compound	space group	system	method	lattice constant a [Å]	lattice constant c [Å]	density [g/cm³]	mean distance to the nearest neighbour [Å]	shortest distance from O to its first shell of neighbours [Å]	longest distance from O to its first shell of neighbours [Å]
ScInGa₂O₆	R3, rhombohedral	+0.75% biaxial strain parallel to (0001)	GGA-PBEsol	5.260	13.69	6.002	1.977	1.945	2.255